Simulation summary

compound; space group; system; measured; functional; remark; theoretical energy gap [eV]
chalcopyrite ZnGeAs2; I-42d; +3.6% biaxial strain in the (001) plane, other dimensions held; unstrained ZnGeAs2 (chalcopyrite, I-42d): band gap = 1.15 eV (300 K); Hartree-Fock; -; 5.8
Mg2ScPd2; C2/m; -0.8% strain applied along the [001] axis; -; HSE06; -; 0.0
Ca2GeS3; P-3m1; on the lattice of Ca2SnS3; -; HSE06; -; 2.6
Zn2Ge2P3Sb; C2; -2.4% strain applied along the [010] axis; -; HSE06; -; 1.4
In3AlP3Sb; Pmm2; -; -; PBEsol; -; 0.5
HfZrSn2S8; C2/m; -; -; HISS; -; 1.2
Ba3NiO4; I4/mmm; keeping the Ba3PtO4 lattice; -; evGW0@r2SCAN; -; 2.7
CsLiTeCl6; P312; 8 GPa; -; HSE06; -; 2.9
Y3PdGa2; P4/mmm; -; -; mBEEF; -; 0.0
SrCu3Si2; P6/mmm; keeping the SrPt3Si2 lattice; -; HSE06; -; 0.0
2H-WS2; -; (0001) biaxial strain, ε = -2%; unstrained WS2 (2H, P63/mmc): band gap = 1.4 eV (bulk, indirect); HSE06+D3(BJ); -; 1.6
LaFBr2; P63/mmc; -1.5% strain applied along the [11-20] axis; -; rVV10; -; 3.4
Hf4ZrN4; I4/m; -; -; HSE06; -; 0.0
HgZn3Te4; R3m; -; -; LDA; -; 0.5
Sn2PtS3Te3; P3m1; -; -; HSE06; -; 0.0
Cs3KPb4O6; R3; -; -; DSH+SOC; -; 2.7
Na3AuO; Pm-3m; (001)-plane biaxial strain: +3%, cell clamped out of plane; -; SCAN; -; 1.3
TiAg3; P63/mmc; (0001) biaxial strain, ε = +1%; -; PBEsol+SOC; -; 0.0
ZnGeO3; Amm2; +2% strain applied along the [010] axis; -; r2SCAN; -; 2.0
FeAuF6; R-3; (10-10) biaxial strain, ε = +1.6%; -; r2SCAN+rVV10; -; 1.2
Si3C2Ge; I-4m2; -; -; PBEsol; -; 0.0
Si3GeSn2; I-4m2; (001) biaxial strain, ε = +1%; -; PBEsol; doubtful: the gap is so narrow that the bands may be crossed or inverted; 0.1
AlLa2Y; P4/mmm; keeping the MgLa2Y lattice; -; OFR2; -; 0.0
K2AuAgS2; C2/m; -; -; HSE06; -; 2.3